Compound & Symmetry & System & Theory & Remark & Result \\
\hline
RuCl(CO)2(a) → Ru(CO)2(a) + Cl(a) on the (110) face of CsCl-prototype RuSi terminated by both Ru and Si & - & - & RPBE//rev-vdW-DF2 & this method puts whole depositions too far uphill & reaction energy for separately adsorbed reactants and products 0.35 eV \\
low-density a-InGaZnO4 model with ρ = 4.75 g·cm⁻³ & - & O atom (of a hydroxyl; neighbours Ga at 1.92 Å (which has 4 O), In at 2.15 Å (5 O); H at 0.973 Å; 0.97 Å from the defect) at interstitial H (charge +1; as a hydroxyl; nearest metals Ga at 2.6 Å, In at 2.8 Å, Ga at 2.9 Å, Zn at 3.0 Å and Zn at 3.4 Å) & LAK ΔSCF on r²SCAN geometries & a learned potential made the glass; without the cell's charged background, about 0.2 eV higher per unit of positive charge & XPS chemical shift ΔEb of the O 1s level relative to its mean in the defect-free film 2.11 eV \\
MoSi2 & I4/mmm, tetragonal & Ta_{Mo} & RPBE + defect scattering theory & not checked against measurements; only the initial slope, as a whole at.% may add far less; may not be converged with the cell's size & isotropic average of the dilute-limit defect resistivity per at.% 25.4 μΩ cm per at.% \\
gas-phase dissociative ionization e⁻ + c-C3F6O → C3F5O (SMILES FC(F)(F)[C]1OC1(F)F) + F⁺ + 2 e⁻ & - & parent molecule: hexafluoropropylene oxide & B2GP-PLYP-D3(BJ)//ωB97X-D3(BJ) & this method's mean absolute error is over its lab check's limit & thermochemical threshold at 0 K 22.31 eV \\